DFT results

| Crystal | System | Functional | Remark | Result |
|---|---|---|---|---|
| ZrO$_2$:Al (Pca2₁, 6.25% cation-site substitution, 1.56% of O sites vacant for charge balance) | (001) film at +1% biaxial strain, one quasi-random Zr30Al2O63 cell | r²SCAN | not checked against measurements; the polar phase is strongly distorted | direction-averaged clamped-strain static permittivity 29.9; out-of-plane static dielectric constant at fixed strain 36.1; average ion-clamped dielectric constant ε$_∞$ 4.90; static dielectric constant along the long a axis at fixed strain 21.6; ε$_{22}$(0), electronic plus ionic, at fixed strain 32.0; ε$_{33}$^S (static, polar axis c) 36.1 |
| a (111) superlattice of rock-salt MgO and CaO | 1 and 1 cation planes in turn, stress-free, space group R-3m, pseudocubic axes a ≤ b ≤ c, single domain at 0 K and fixed strain | DFT-LDA | not checked against measurements; r2SCAN+rVV10 misses the rise in permittivity seen in real (Be,Mg)O films | orientationally averaged static dielectric constant 12.7; out-of-plane ε$_s$ 12.7; static ε$_r$ (E ∥ a) 12.7; total (electronic + ionic) dielectric constant along b 12.7; ε$_c$(0) 12.7 |